First-principles data

Calculations on LaAlSe2 (Cm, monoclinic) (6 GPa) with DFT-HSE06 (remark: doubtful) yield a computed smallest valence-to-conduction band gap at the same k-point of 0.986 eV.

With PBEsol+DMFT, we obtain for Ni2BrCl3 (P-1, triclinic) (ordered, space group P-1, 50% unlike pairs) a largest local d moment surviving at long times in the paramagnet of 1.832 μ_B and a maximum equal-time d-shell moment of 1.876 μ_B.